diamond cubic Si (Fd-3m), N_i-Ge_Si, charge 0, spin 1/2, about Cs symmetry, nucleus: Ge with 4 Si at 2.41 to 2.49 Å, part of the defect, 3.98 Å from the atom with the most spin | PBEsol on HSE06 geometries | net spin on the atom (in its Voronoi cell): 0.003 electrons
4H-SiC, Ti_Si defect, 4H polytype, charge -1, spin 1/2, on the quasi-cubic site of Si, about C1 symmetry, nucleus: Si with 4 C at 1.84 to 1.90 Å, 3.18 Å from the atom with the most spin, the lower in isotropic coupling's size of 2 such | HSE06 hybrid DFT (remark: not fully relaxed; sensitive to the k-mesh) | net spin on the atom (in its Voronoi cell): 0.010 electrons | net s spin on the atom (in its PAW sphere): 0.003 electrons | net p spin on the atom (in its PAW sphere): 0.002 electrons | net d spin on the atom (in its PAW sphere): 0.001 electrons
alpha-quartz SiO2 (P3221), Al on Si's site next to interstitial F, charge -1, spin 1/2, about C1 symmetry, nucleus: F with 1 Si at 1.75 Å and 1 O at 1.99 Å, part of the defect, 1.99 Å from the atom with the most spin | HSE06 hybrid DFT | net spin on the atom (in its Voronoi cell): 0.243 electrons | net s spin on the atom (in its PAW sphere): 0.004 electrons | net p spin on the atom (in its PAW sphere): 0.235 electrons
beta-Si3N4, Pt_i defect, charge -1, spin 1/2, about C3h symmetry, nucleus: Si with 4 N at 1.72 to 1.74 Å, 3.97 Å from the atom with the most spin, mean of 6 alike | r2SCAN on HSE06 geometries (remark: this charge is never the stable one) | net spin on the atom (in its Voronoi cell): 0.003 electrons